First-principles data

We ran rev-vdW-DF2 on breakdown of Si(CH3)3 already adsorbed on iridium (111) into Si(CH3)2* and CH3* (remark: this method missed its lab check) and found that its forward activation barrier from the adsorbed reactant is 0.27 eV.